Calculated properties

- Y2GaSn [P21/m]: PBEsol ρ 6.12 g/cc, E_hull (compound itself excluded from the hull) 0 meV/atom, density of states at the Fermi energy 0.71 per eV per atom
- Lu24Cu23InO72 [P-1]: r²SCAN+U ρ 8.77 g/cc, E_hull (compound itself excluded from the hull) 80 meV/atom
- Hg2BeTe3 (mercury beryllium telluride) [No. 36]: r2SCAN ρ 7.22 g/cc, E_hull (compound itself excluded from the hull) 18 meV/atom, cohesive energy of the solid 2.19 eV/atom
- ordered Mg0.2Zn0.8Te [No. 119]: r²SCAN+rVV10 ρ 5.27 g/cc, E_hull (compound itself excluded from the hull) 10 meV/atom, cohesive energy of the solid 2.73 eV/atom